Calculated properties

| compound | space group | system | method | calculated direct gap E<sub>g</sub>,dir [eV] |
|---|---|---|---|---|
| Au<sub>2</sub>ZnSnSe<sub>3</sub>S | Cm | - | r2SCAN0 | 1.383 |
| TiSi2C3 | P3m1 | +0.5% biaxial strain in the (10-10) plane | HSE | 2.042 |